PtCl(CO)2 + CH3Cl abstraction channel of the gas-phase PtCl2(CO)2 + CH3 reaction
functional: ωB97X-D3(BJ)
partial atomic charge (Hirshfeld) on Pt in product 1: 0.23 e
d(C–Cl) of the new bond in the second product: 1.77 angstrom
BO_Mayer(C–Cl) of the new bond in product 2: 0.97
Hirshfeld charge at the C center of the second product: -0.08 e

one zirconium atom on a suspended hexagonal BN single layer with one nitrogen monovacancy, deposited from above, final relaxed position
functional: r2SCAN+rVV10
remark: this method missed its lab check
Δz from the sheet mid-plane (positive upward): 1.98 angstrom